Task: estimate the RPBE//rev-vdW-DF2 result for the reaction CH3C(O)NCH2* + O* → CH3C(O)NCH* + OH* on Ru(0001) (remark: not checked against measurements).
Answer: surface reaction energy ΔE, each adsorbate in its own cell 0.71 eV

Task: estimate the LAK on r2SCAN geometries result for an In atom (neighbours O at 2.11, 2.12, 2.16, 2.18, 2.27 and 2.54 Å; nearest metal In at 3.21 Å; 4.76 Å from the defect) at an O vacancy (charge +1; the missing O was bonded to 1 In and 2 Ga; nearest metals Ga at 1.9 Å, Ga at 2.0 Å, In at 2.5 Å, In at 2.9 Å and Ga at 3.2 Å) in amorphous In-Ga-O with In:Ga = 1:1 (remark: not checked against measurements; a learned potential made the glass; it may ionize in a larger cell; the isotropic part lacks core polarization; this form is never the stable one in HSE06).
Answer: ¹¹⁵In Fermi contact hyperfine coupling 134 MHz, smallest-magnitude principal value of the ¹¹⁵In hyperfine tensor 129 MHz, ¹¹⁵In hyperfine interaction along the principal axis of second-strongest coupling 130 MHz and principal value of A(¹¹⁵In) with the largest magnitude 143 MHz

Task: estimate the r2SCAN+rVV10 + transition-state theory with a kT/h prefactor result for an O dangling bond (backed by one Si) near the interface of SiO2 on Si(001) (model 2) (3.4 Å into the amorphous SiO2 from interface 2, total charge 0, reaction: O-H + H′2 → O-H′ + HH′) (remark: one path at one site in one model; the same calculation in HSE06 missed its lab check).
Answer: order of magnitude, log10(k/s⁻¹), of the forward rate with zero-point vibrational energy correction at 125 °C -18.0, order of magnitude, log10(k/s⁻¹), of the forward rate with zero-point vibrational energy correction at 400 °C -5.2, zero-point-corrected log10 of the reverse reaction rate in s⁻¹ at 125 °C -18.5 and zero-point-corrected log10 of the reverse reaction rate in s⁻¹ at 400 °C -5.4

Task: estimate the RPBE result for F2 on clean Ir(111) (coverage 0.98 per nm², reacted: split into 2 × F (on Ir), 1 F-F bond opened) (remark: the same calculation in r2SCAN+rVV10 missed its lab check).
Answer: energy change on reactive adsorption of the gas-phase molecule (negative if exothermic) -4.36 eV

Q: What does HSE06 on r2SCAN geometries give for a Ga atom (bonded to 5 O; 3.83 Å from the defect) at an O vacancy (charge +2; the missing O was bonded to 1 In, 1 Ga and 1 Zn; nearest metals In at 2.1 Å, Ga at 2.3 Å, Zn at 2.4 Å, In at 3.0 Å and In at 3.4 Å) in amorphous InGaZnO4 (remark: such values missed their lab check; a learned potential made the glass; the sign means little, as η is near 1)?
A: The C_Q (e²qQ/h) of ⁷¹Ga is -25.1 MHz.

Task: estimate the r²SCAN result for wurtzite AlN with As on 8.33% of the anion sites (stress-free, Al48N44As4 cell).
Answer: open-circuit longitudinal sound velocity along the c axis 10.56 km/s

Q: What does ωB97X-D3(BJ) give for gaseous Si(SiH3)3⁻ (singlet, anion of: tris(silyl)silicon)?
A: The Si-Si distance (center to ligand) is 2.323 Å and the Si-Si-Si angle (at the central atom) is 90 degrees.

Task: estimate the r2SCAN+rVV10 result for RuO4 adsorbed on a full inhibitor layer of 2,2,6,6-tetramethyl-3,5-heptanedione (enol) (bound by Hthd + OH* → C11H19O2* + H2O; 1.4 per nm²) on amorphous SiO2 with 4.1 OH/nm² (1.45 nm² surface unit cell) (remark: one patch of a glass that a learned potential made; the reference layer relaxed to a lower form; the slab has a lower form).
Answer: minimum interatomic distance between Ru of the adsorbed molecule and O of the substrate surface 3.04 Å, vertical distance of the precursor's Ru above the undisturbed layer's highest heavy atom -1.9 Å and Bader charge of the adsorbate -0.09 e

Task: estimate the ωB97X-D3(BJ) result for gaseous MoOCl(OMe)⁺ (doublet, cation of: chloro(methoxo)oxomolybdenum).
Answer: shortest Mo–O bond length (central atom to ligand) 1.629 Å, longest Mo(center)–O(ligand) distance 1.769 Å, distance between Mo and Cl 2.187 Å, smallest Cl–Mo–O valence angle 113 degrees, maximum Cl–Mo–O valence angle 117 degrees and θ(O–Mo–O) 112 degrees

Q: What does r²SCAN give for an O atom (bonded to 4 Zn; 3.87 Å from the defect) at interstitial H (charge +1; as a hydroxyl; nearest metals Zn at 2.5 Å, Zn at 2.5 Å, Zn at 2.5 Å, Zn at 2.6 Å and Zn at 2.7 Å) in amorphous In-Zn-O with In:Zn = 1:3 (remark: such values missed their lab check; a learned potential made the glass)?
A: The ¹⁷O quadrupolar coupling constant C_Q is 3.99 MHz and the η (EFG) is 0.04.

Task: estimate the HSE06 on r2SCAN geometries result for an In atom (neighbours O at 2.10, 2.14, 2.14, 2.23, 2.24 and 2.45 Å; nearest metal Ga at 3.09 Å; 2.8 Å from the defect) at interstitial H (charge 0; as H on metal; nearest metals Zn at 1.7 Å, Zn at 1.9 Å, Zn at 2.7 Å, In at 2.8 Å and Zn at 2.8 Å) in In-Ga-Zn oxide (amorphous, 1:3:2 metal atomic ratio) (remark: a learned potential made the glass; this form is never the stable one in HSE06).
Answer: local s spin magnetization inside the PAW sphere -0.001 electrons, p-electron spin moment of the atom within its PAW sphere -0.002 electrons and l = 2 spin population in the atom's PAW augmentation sphere 0.000 electrons

Task: estimate the ωB97M-V//ωB97X-D3(BJ) result for gaseous C6H5I (name: iodobenzene).
Answer: E(cation, optimized) − E(cation, neutral geometry) -0.12 eV

Q: What does PBE0-D3(BJ)//ωB97X-D3(BJ) give for the gas-phase dissociative electron attachment e⁻ + dmp → (CH3)2NCH2CH2CH⁻ + H (parent molecule: 3-dimethylaminopropyl radical) (remark: not checked against measurements)?
A: The 0 K thermochemical limit for the reaction is 3.99 eV.

Q: What does r²SCAN give for a Ga atom (bonded to 4 O; 2.52 Å from the defect) at interstitial H (charge -1; as a hydroxyl; nearest metals Zn at 2.4 Å, Ga at 2.5 Å, Zn at 2.6 Å, Ga at 2.7 Å and Zn at 2.7 Å) in In-Ga-Zn oxide (amorphous, 1:2:1 metal atomic ratio) (remark: not checked against measurements; a learned potential made the glass; it may ionize in a larger cell; metals trap two of the electrons, and in HSE06 such forms are almost never as stable as charge +1; without the cell's charged background, about 0.2 eV higher per unit of positive charge; with the core hole its sign may differ)?
A: The Ga 1s XPS binding energy shift (initial-state approximation) referenced to the mean of all Ga sites in the defect-free film is -0.09 eV and the initial-state Ga 1s core-level binding energy shift relative to the same atom in the defect-free structure is -0.29 eV.

Q: What does harmonic transition-state theory on r2SCAN+rVV10//rev-vdW-DF2 give for the cleavage of COH* into OH* and a carbon adatom on the Si/Ti-terminated (131) facet of C54-phase TiSi2 (axis convention a < b < c) (remark: the same calculation in rev-vdW-DF2 missed its lab check on barriers; the surface itself rearranges)?
A: The log10 of the forward rate constant in s⁻¹ at 200 °C is 10.6, the log10 of the forward rate constant in s⁻¹ at 300 °C is 11.1, the log10 of the forward rate constant in s⁻¹ at 400 °C is 11.4 and the lg(k_rev/s⁻¹) at 300 °C, site-normalised, unit coverages is -3.0.

Task: estimate the ωB97M-V/C-PCM//B3LYP-D4 result for aqueous Si-Ge scission with HF2⁻ as the etching species (SiH(GeH3)2-GeH3 cluster for SiGe) (1 M etchant, 3 more waters treated explicitly, associative channel) (remark: this method missed its lab check).
Answer: Gibbs free energy of the reactant complex relative to the separated reactants at 25 °C 39.8 kJ mol⁻¹, G_rel of the 1st TS (Si–F formation with 2-fold H transfer, 25 °C, separated reactants as reference) 74.7 kJ mol⁻¹, Gibbs energy change from the separated reactants to the first intermediate (adduct) at 25 °C 58.9 kJ mol⁻¹, relative free energy of the bond-cleaved second intermediate bearing a new group on its center (25 °C, sum of isolated reactants set to zero) 82.6 kJ mol⁻¹, TS3 free energy relative to the reactants at infinite separation (Si-F bond-forming step with H transfer, T = 25 °C) 88.2 kJ mol⁻¹ and G_rel of intermediate 3 (bond cleaved, new substituent on the central atom, 25 °C, zero at isolated reactants) 93.8 kJ mol⁻¹

Task: estimate the harmonic transition-state theory on RPBE//rev-vdW-DF2 result for the reaction RhO(EtCp)* → Rh(EtCp)* + O* on Rh(211) (remark: a bond is so stretched that an adsorbate may be little more than its pieces; the barrier may be far too high, as the path may not begin at the reactant's lowest pose).
Answer: log10 of the forward rate constant in s⁻¹ at 200 °C 7.2, log10 of the forward rate constant in s⁻¹ at 300 °C 8.2 and log10 of the forward rate constant in s⁻¹ at 400 °C 8.9

Q: What does PBEsol on rescaled r2SCAN geometries give for an isolated [100] nanowire with a diameter of 0.48 nm, made of cubic AlIr (No. 221) (4-atom Al2Ir2 repeat unit, axial transport at 300 K) (remark: not checked against measurements)?
A: The ballistic electrical conductance for a chemical potential shift of -0.2 eV is 2.00 G₀, the ballistic electrical conductance for a chemical potential shift of -0.1 eV is 2.00 G₀, the ballistic electrical conductance for a chemical potential shift of +0.1 eV is 2.49 G₀ and the ballistic electrical conductance for a chemical potential shift of +0.2 eV is 2.50 G₀.

Q: What does RPBE give for O at a symmetric tilt GB (Σ11, GB plane (113), rotation axis [1-10]) in Mo (bcc) (with 1.01 solute atoms per square nanometre) (remark: the same calculation in r2SCAN missed its lab check)?
A: The impurity segregation energy at its preferred segregation site, relative to its preferred site in bulk molybdenum (negative if bound) is -2.26 eV.

Q: What does scalar-relativistic r2SCAN give for a neutral Fe atom interacting with a neutral As atom in vacuum (lowest-energy electronic solution found)?
A: The energy of the highest occupied orbital at an internuclear distance of 2 Å is -5.04 eV.

Q: What does r²SCAN give for the Σ5 (430)/(100)[001] asymmetric tilt grain boundary in diamond-cubic C?
A: The largest interstitial void radius, measured to the nearest nucleus is 1.67 Å.

Task: estimate the HSE06 on r2SCAN geometries result for a Ga atom (bonded to 4 O at 1.82 to 1.89 Å) in In-Ga-Zn oxide (amorphous, 5:1:3 metal atomic ratio) (quenched structure 3, no defects) (remark: such values missed their lab check; a learned potential made the glass).
Answer: C_Q (e²qQ/h) of ⁷¹Ga 14.4 MHz

Task: estimate the rev-vdW-DF2 with HSE06 band edges result for Sn on Al's site in alpha-Al2O3 (R-3c) (with the pure elements as reservoirs) (remark: not checked against measurements).
Answer: defect formation enthalpy with the Fermi energy at midgap 5.99 eV and most stable charge state with the Fermi level at midgap 1 e

Task: estimate the PBE0-D3(BJ)//ωB97X-D3(BJ) result for the gas-phase ion-pair formation e⁻ + Al(OMe) → Al⁺ + OCH3⁻ + e⁻ (remark: not checked against measurements).
Answer: 0 K thermochemical limit for the reaction 9.50 eV